Q: What does HSE06+D3(BJ) give for Hf2Zr2Se7Te [Cm] (at 3 GPa)?
A: The mean density of states in a window of roughly ±0.4 eV centred on EF is 0.100 states/eV per atom.